Calculations on rhombohedral Cd$_{2}$IP (No. 160) (uniaxially strained by +2% along [1-100]) with PBEsol yield an energy relative to the unstrained cell of 1.763 meV/atom and a uniaxial stress, positive in tension of 0.995 GPa.